As2DyK3S8 in C2/c, (010) surface, terminated by half a plane of K, with KS2 beneath | r2SCAN+rVV10 | surface formation energy: 0.33 J m-2
CaRh2Si2 in I4/mmm, (101) surface, ending in half a plane of Ca over Rh | DFT-r2SCAN | surface formation energy: 1.78 J m-2
CuNi in Pmmn, (012) surface, CuNi-terminated, with CuNi beneath | DFT-r2SCAN | surface formation energy: 1.83 J m-2
CoGdSi2 in Cmcm, (001) surface, CoGdSi2-terminated, with CoGdSi2 beneath | DFT-r2SCAN | surface formation energy: 1.53 J m-2
lithium hexafluorobismuthate (LiBiF6) in R-3, (10-14) surface, terminated by half a plane of F, with half a plane of F and LiBiF2 beneath | DFT-r2SCAN | surface formation energy: 0.25 J m-2
O3-sodium chromite, (10-14) surface, O-terminated, with NaCr beneath | r2SCAN+U | surface formation energy: 1.07 J m-2
PbTi3O7 in P21/m, (001) surface, ending in O over O and Ti | DFT-r2SCAN | surface formation energy: 0.91 J m-2
Co3La2 in Cmce, (010) surface, La-terminated, with Co beneath | DFT-r2SCAN | surface formation energy: 0.53 J m-2
cubic perovskite EuH3Pd, (110) surface, terminated by half a plane of H, with EuPdH beneath | DFT-r2SCAN | surface formation energy: 0.79 J m-2
Si4Ti3Y2 in P2_1/c, (010) surface, terminated by half a plane of Ti, with Si beneath | DFT-r2SCAN | surface formation energy: 1.96 J m-2
BiCaFS2 in P4/nmm, (100) surface, BiCaFS2-terminated, with BiCaFS2 beneath | r2SCAN+rVV10 | surface formation energy: 0.70 J m-2
AlF5Mn in Cmcm, (110) surface, terminated by 2 F, with Al beneath | r2SCAN+U | surface formation energy: 0.58 J m-2